Calculated properties

formula, space group, functional, shear modulus [GPa], Young's modulus [GPa]
La₂Sn₂O₇, P2₁/c, r2SCAN, 42, 98